First-principles data

Within r²SCAN ΔSCF, the Oᵢ–Al_{Y} complex in bixbyite yttrium sesquioxide (charge +2, on the Y site with 6 O at 2.25 to 2.33 Å, atom: Y with 6 O at 2.19 to 2.69 Å, 3.6 Å from the defect) (remark: such values missed their lab check, which had only other elements) is found to have an Y 3d XPS chemical shift vs. the equivalent site in the defect-free crystal of 0.88 eV, an Y 3d binding energy minus its site-averaged value in the defect-free lattice of 0.86 eV, an initial-state component of the yttrium 3d XPS chemical shift, referenced to the same crystallographic site in the defect-free host of 0.89 eV and a screening contribution to the Y 3d binding-energy shift with respect to the corresponding site in the pristine crystal of -0.01 eV.